[PET-OMAD-S (machine-learned potential)] ZrScLa₂P₄ (P2/m, No. 10): formation energy = -1.44 eV/atom
[PET-OMat-S (machine-learned potential)] Al₂B₄As₃P₃ (Cm, No. 8): formation energy = -0.10 eV/atom
[r²SCAN+D3(BJ)-ATM] V₂Ag₂MgBaO₈ (P-3, No. 147): formation energy = -2.37 eV/atom
[vdW-DF2] Cd₆S₃Se₂Te (R3m, No. 160) (remark: doubtful: it includes the strain energy of another functional's geometry): formation energy = -0.66 eV/atom